Q: What does PBEsol + Boltzmann transport give for B20 PtAl in P213 (remark: the same calculation in r2SCAN missed its lab check)?
A: The electron mean free path at 295 K, as ρλ over the phonon-limited resistivity is 15.6 nm and the current-weighted electron mean free path at 295 K is 18.2 nm.

Task: estimate the r²SCAN+rVV10 result for a surface Rh atom (bonded to 9 Rh, and to Si and Br of the adsorbate; 0.2 Å above the adsorbate-free surface's top heavy atom) beside reacted SiBr4 (split into BrSi (on Rh) and 3 × Br (on Rh)) on pristine rhodium (111) substrate (coverage 1.01 per nm²) (remark: other products may be lower).
Answer: shortest bond length Rh-Rh 2.71 Å, longest bond length Rh-Rh 2.79 Å, bond length Rh-Si (to the adsorbate) 2.34 Å and bond length Rh-Br (to the adsorbate) 2.55 Å

Q: What does DFT-r2SCAN give for tetragonal Cr2B (r2SCAN structure) (remark: the lattice has imaginary phonons at 295 K in one or more functionals)?
A: The ballistic conductance per area (across the (001) plane) is 1.16 ×10¹⁵ S/m², the ballistic conductance per area (across the (100) plane) is 0.656 ×10¹⁵ S/m², the ballistic conductance per area (across the (110) plane) is 0.675 ×10¹⁵ S/m², the ballistic conductance per area (across the (101) plane) is 0.983 ×10¹⁵ S/m² and the ballistic conductance per area (across the (111) plane) is 0.902 ×10¹⁵ S/m².

Task: estimate the PBE0-D3(BJ)//ωB97X-D3(BJ) result for the dissociation of RuF2(OH) into RuF(OH) and F in the gas phase (remark: not checked against measurements).
Answer: bond dissociation energy at 0 K 3.50 eV

Q: What does r²SCAN+rVV10//rev-vdW-DF2 give for the elementary step CH3CHC* → CH2CHC* + H* on β-Mo2N(001) (Mo/N termination) (remark: not checked against measurements; the program warned about an electronic state)?
A: The reaction energy (each species adsorbed separately) is -0.08 eV.

Task: estimate the scalar-relativistic r²SCAN result for the neon–silicon neutral-atom pair in isolation (lowest electronic state found).
Answer: highest occupied orbital energy (0.1 Å apart) -1.21 eV, highest occupied orbital energy (0.125 Å apart) -2.09 eV, highest occupied orbital energy (0.15 Å apart) -3.96 eV, highest occupied orbital energy (0.2 Å apart) -8.49 eV, highest occupied orbital energy (0.25 Å apart) -8.89 eV and highest occupied orbital energy (0.3 Å apart) -8.17 eV

Q: What does r²SCAN+rVV10 give for ZrO2 in space group Pca2₁ (No. 29) ((001) film at +3% biaxial strain, uniform polarization reversal with oxygen crossing the cation planes, through Pbcm)?
A: The volume per cation site (at the transition state) is 33.96 Å³ and the theoretical band gap (at the transition state) is 3.69 eV.

Q: What does LAK ΔSCF on r²SCAN geometries give for an O atom (neighbours In at 2.05 Å (which has 5 O), In at 2.06 Å (5 O), In at 2.14 Å (5 O)) in amorphous In-Zn oxide (In:Zn = 5:1) (defect-free, quenched sample 2) (remark: not checked against measurements; a learned potential made the glass)?
A: The core-level O 1s binding-energy shift (relative to its element's mean in the defect-free film) is -0.21 eV.

Q: What does B3LYP-D4/C-PCM give for the second intermediate in the aqueous oxidation of the Si-Si bond of SiH2-SiH2 in the ring SiH2(SiH2)3 (a cluster model of amorphous silicon) by HO2⁻ (3 further explicit waters, etchant at 1 mol/L, multistep oxidation; at this point: with the bond broken and nothing in its place)?
A: The Si-Si distance (bond to the leaving group) is 4.333 Å.

Q: What does ωB97M-V/C-PCM//B3LYP-D4 give for Ga–P bond scission in Ga(OH)2(H2O)-PH2, a molecular model of GaP, via acidic hydrolysis with H3O⁺ in water (2 further explicit waters, etchant at 1 mol/L, hydrolysis) (remark: this method missed its lab check; a structure keeps a stray imaginary mode; includes the metal's uptake of water; the metal may hold too few waters)?
A: The Gibbs energy of the intermediate relative to the separated reactants (with the bond whole and no new group other than water on the metal, 25 °C) is -15.8 kJ/mol.

Q: What does transition-state theory on r²SCAN+rVV10 give for the reaction O-Hf(C5H5)(NMe2)2* + H2O → O-Hf(NMe2)2(OH)* + CpH (co-reactant's ligand exchange; following O-H* + HfCp(NMe2)3 → O-Hf(C5H5)(NMe2)2* + HNMe2; the grafted Hf is bonded to one O of the surface) on silanol-terminated SiO2(101) in the α-cristobalite structure, αOH = 4.9 OH/nm² (single silanols only) (1.63 nm² cell) (remark: this method missed its lab check on barriers; a higher saddle may lie on the way)?
A: The log10 of the rate constant of crossing the barrier in s⁻¹ (from the adsorbed state, 300 °C) is 5.3 and the log10 of the rate constant of crossing the barrier in s⁻¹ (from the adsorbed state, 400 °C) is 6.5.

Q: What does LAK give for PbTaS2 in P63/mmc (r2SCAN structure)?
A: The ballistic conductance per area (across the (0001) plane) is 0.153 ×10¹⁵ S/m², the ballistic conductance per area (across the (10-10) plane) is 0.395 ×10¹⁵ S/m², the ballistic conductance per area (across the (11-20) plane) is 0.376 ×10¹⁵ S/m² and the ballistic conductance per area (across the (10-11) plane) is 0.399 ×10¹⁵ S/m².

Task: estimate the optB88-vdW//rev-vdW-DF2 result for CoF2 on Co/Si-terminated CoSi(100) (remark: the same calculation in rev-vdW-DF2 missed its lab check on binding energies; some starts fell apart, so it may be short-lived).
Answer: harmonic free energy of adsorption at 10 Pa (200 °C) -1.74 eV, harmonic free energy of adsorption at 10 Pa (300 °C) -1.48 eV and harmonic free energy of adsorption at 10 Pa (400 °C) -1.21 eV

Task: estimate the transition-state theory on HSE06-D3(BJ)//r²SCAN+rVV10 result for the reaction MoCl5 → MoCl4* + Cl* at a full inhibitor layer of 1-octanethiol (bound by OctSH + OH* → C8H17S* + H2O; 4.5 per nm²), less one molecule per cell, on amorphous Al2O3 surface with an OH density of 7.2 nm⁻² (1.11 nm² cell, gas at 10 Pa) (remark: not checked against measurements; a product has no bond to the surface, and might desorb; a surface atom is drawn up, over an unknown barrier; from a constrained structure, not a true saddle; its electronic state is in doubt; one patch of a glass that a learned potential made; the product can fall back, so it assumes a further step that takes 1 s; the slab has a lower form; with estimated vibrations).
Answer: log10 of the net rate per site in s⁻¹, ignoring competing reactions (250 °C) -8.0, log10 of the net rate per site in s⁻¹, ignoring competing reactions (400 °C) -9.2 and log10 of the net rate per site in s⁻¹, ignoring competing reactions (550 °C) -10.0

Q: What does RPBE//rev-vdW-DF2 give for the reaction between surface-bound MoF6 and one hydrogen adatom that leaves MoF5 and HF adsorbed on the Si-terminated (10-11) face of hexagonal MoSi2 (remark: this method puts whole depositions too far uphill; the surface itself rearranges)?
A: The reaction energy (each species adsorbed separately) is 0.72 eV.

Task: estimate the LDA on r²SCAN geometries result for the (111) CTB in ZnSe in F-43m (a rotation twin, under 2% tensile biaxial strain in the plane) (remark: not checked against measurements).
Answer: fault energy 14.6 mJ/m²

Task: estimate the r²SCAN+rVV10 result for a free-standing (001) film of 6 cation layers cut from tetragonal (P42/nmc) HfO2 (indexed on a 3.6 × 3.6 × 5.2 Å cell, with 3 H2O taken up on each face per 25 Å² cell) (remark: not checked against measurements; the film left that phase as it relaxed, and what it became depends on the search; some molecules are loosely bound and turn easily; sensitive to the arrangement of H).
Answer: magnitude of the difference between its faces' vacuum levels 0.04 eV

Q: What does DD-PBE0 on HSE06 geometries give for boron at a substitutional site neighboring a lattice vacancy in C in Fd-3m (charge 0, spin 1/2, about Cs symmetry) (remark: may be spin-contaminated)?
A: The net spin on all the B atoms is -0.01 electrons and the net spin on all the C atoms is 1.01 electrons.

Task: estimate the DFT-r2SCAN result for the Si_In-H complex near the amorphous Al2O3/bixbyite In2O3(001) interface (3.7 Å into the bixbyite In2O3 from interface 1) (remark: one site in one model; this method missed its lab check).
Answer: O-H bond length (charge state +2) 0.973 Å, harmonic O-H stretch wavenumber (charge state +2) 3623 cm-1, anharmonic O-H stretch wavenumber (charge state +2) 3434 cm-1, harmonic O-D stretch wavenumber (charge state +2) 2637 cm-1 and anharmonic O-D stretch wavenumber (charge state +2) 2537 cm-1

Q: What does r²SCAN+rVV10 give for SiMe3Cl adsorbed on bare θ-TaN(0001), ending in Ta (coverage 1.12 per nm², intact) (remark: the surface is metastable, as it has a lower form; at best metastable, as a reacted form is lower in r2SCAN+rVV10)?
A: The net Bader charge on the adsorbate is -0.15 e and the work function change on adsorption is -2.25 eV.

Q: What does ωB97X-D3(BJ) give for gaseous IrF3⁺ (doublet, cation of: iridium trifluoride) (remark: a ground state's spin is unsure)?
A: The Hirshfeld charge on the Ir atom is 1.09 e, the Hirshfeld charge on each F atom is -0.03 e, the Hirshfeld spin population on the Ir atom is 0.97 and the Hirshfeld spin population on each F atom is 0.01.

Q: What does PBE0-D3(BJ) on r²SCAN+rVV10 geometries give for one N2 molecule in a-SiCN:H (39 at.% H, Si36N22C28H54) (remark: not checked against measurements; the glass is a bond-switching model; in some cells the top is approximate, as no saddle converged, or a lower path may be missing)?
A: The barrier to permeation (highest point of the easiest path through the glass, relative to the free gas, median over 5 cells) is 0.46 eV and the barrier to diffusion (highest point of the easiest path through the glass, relative to the lowest site, median over 5 cells) is 0.60 eV.

Task: estimate the RPBE result for adsorbed Mo cluster of size n = 5 on Co(0001) (lowest heaped or upright form).
Answer: shortest Mo-Mo distance within the cluster 2.35 Å, shortest distance to a surface Co atom 2.41 Å, net Bader charge on the cluster 0.91 e, net Hirshfeld spin moment on the cluster 0.0 μB and adhesion energy against the free cluster frozen in this shape (positive if bound) 9.78 eV

Q: What does DFT-r2SCAN give for a Ga atom (with a share of the trapped electrons; neighbours O at 1.91, 1.99 and 2.05 Å; nearest metal In at 3.09 Å; 1.56 Å from the defect) at an O vacancy holding one H (charge -1; as H on metal; the missing O was bonded to 3 In and 1 Ga; nearest metals Ga at 1.6 Å, In at 2.2 Å, In at 2.4 Å, In at 2.5 Å and Ga at 3.4 Å) in amorphous multicomponent oxide with In, Ga and Zn cations in a mole ratio of 2:1:2 (remark: such values missed their lab check; a learned potential made the glass; the structure isn't a minimum in HSE06; it may ionize in a larger cell; metals trap two of the electrons, and in HSE06 such forms are almost never as stable as charge +1)?
A: The quadrupole coupling C_Q of ⁷¹Ga is -24.5 MHz and the field-gradient asymmetry η is 0.41.